{"formula": "Ti₂Nb", "sg": "P3̄m1, trigonal", "xc": "r2SCAN+rVV10", "bulk modulus [GPa]": 123}
{"formula": "InSbS₃", "sg": "R3m, rhombohedral", "xc": "r2SCAN+rVV10", "bulk modulus [GPa]": 38}
{"formula": "Li₆C₃Cl₂", "sg": "C2/m, monoclinic", "xc": "PBEsol", "bulk modulus [GPa]": 30}
{"formula": "MgHf3CN3", "sg": "Pm-3m", "xc": "r²SCAN", "bulk modulus [GPa]": 249}
{"formula": "MgMnGe", "sg": "Pnma, orthorhombic", "xc": "r²SCAN", "bulk modulus [GPa]": 69}
{"formula": "Tl₂Pb₃O₄", "sg": "C2/c, monoclinic", "xc": "r²SCAN", "bulk modulus [GPa]": 16}
{"formula": "CuMgCdInTe₄", "sg": "I4̄, tetragonal", "xc": "r2SCAN+rVV10", "bulk modulus [GPa]": 46}
{"formula": "Mg7Si2Bi2", "sg": "Fd-3m", "xc": "r²SCAN", "bulk modulus [GPa]": 47}
{"formula": "AgBi₄Cu₃O₄Se₄", "sg": "P4̄2m, tetragonal", "xc": "r2SCAN+rVV10", "bulk modulus [GPa]": 89}
{"formula": "ZrRhCuSn", "sg": "F-43m", "xc": "r2SCAN+rVV10", "bulk modulus [GPa]": 167}
{"formula": "ε-dititanium nitride", "sg": "P4₂/mnm, tetragonal", "xc": "PBEsol", "bulk modulus [GPa]": 220}
{"formula": "DyCuO₃", "sg": "Pnma, orthorhombic", "xc": "r2SCAN+U+rVV10", "bulk modulus [GPa]": 197}
{"formula": "Cu3PS4", "sg": "I-42m", "xc": "r²SCAN", "bulk modulus [GPa]": 89}
{"formula": "Hf₂O", "sg": "P3̄1m, trigonal", "xc": "PBEsol", "bulk modulus [GPa]": 186}
{"formula": "SrMg(TeO₃)₂", "sg": "P2₁/c, monoclinic", "xc": "r²SCAN", "bulk modulus [GPa]": 56}
{"formula": "Ca₃SiO₄I₂", "sg": "P1̄, triclinic", "xc": "r2SCAN+rVV10", "bulk modulus [GPa]": 37}
{"formula": "LiYMgWN₄", "sg": "Pc, monoclinic", "xc": "PBEsol", "bulk modulus [GPa]": 101}
{"formula": "SrCa(O₂)₂", "sg": "C2, monoclinic", "xc": "r2SCAN+rVV10", "bulk modulus [GPa]": 95}
{"formula": "NaBaMgGaSe₂S₂", "sg": "P4̄, tetragonal", "xc": "r²SCAN", "bulk modulus [GPa]": 39}
{"formula": "Cu₃Si (tricopper silicide)", "sg": "P6₃/mmc, hexagonal", "xc": "r²SCAN", "bulk modulus [GPa]": 165}
{"formula": "YSi₃O", "sg": "P3̄m1, trigonal", "xc": "r2SCAN+rVV10", "bulk modulus [GPa]": 103}
{"formula": "Ga₂BAsS₂", "sg": "P3m1, trigonal", "xc": "r2SCAN+rVV10", "bulk modulus [GPa]": 50}
{"formula": "BeGa₂GeN₄", "sg": "Pc, monoclinic", "xc": "r²SCAN", "bulk modulus [GPa]": 202}
{"formula": "Pd₅GaI₂", "sg": "I4/mmm, tetragonal", "xc": "r²SCAN", "bulk modulus [GPa]": 26}